First-principles data

A surface Zn atom (bonded to 3 O, and to O of the adsorbate; 1.0 Å below the adsorbate-free surface's top heavy atom) beside reacted CO2 (turned into CHO3 (with OH from the slab, on In and Zn)) on amorphous InGaZnO4 bearing 6.9 OH groups per square nanometer (coverage = 0.86/nm2) was studied in HSE06 ΔSCF on r2SCAN+rVV10 geometries (remark: its lab check passed, but had no case like this; one small patch, and a learned potential made the glass; the surface is metastable, as it has a lower form; its calibration, in a metal, may not carry over; other products may be lower), where its Zn 2p3/2 core ionization energy (relative to the vacuum level of the surface with no adsorbate, calibrated using one experimental peak) equals 1026.92 eV.

Within HSE06 ΔSCF on r2SCAN+rVV10 geometries, a surface Zn atom (bonded to 4 O, and to N of the adsorbate; 0.7 Å below the adsorbate-free surface's top heavy atom) beside the adsorbed product of the step O-H* + Sn(NMe2)4 → O-Sn(NMe2)3* + HNMe2 on hydroxylated wurtzite ZnO(0001) (5.6 bridging OH/nm²) (coverage = 0.92/nm2) (remark: its lab check passed, but had no case like this; the slab has an unscreened polarization field; the slab's own field lowers the top's lines by roughly 0.2 eV against the substrate's; its calibration, in a metal, may not carry over; the product may have lower forms) is found to have a Zn 2p3/2 core ionization energy (relative to the vacuum level of the surface with no adsorbate, calibrated using one experimental peak) of 1024.20 eV.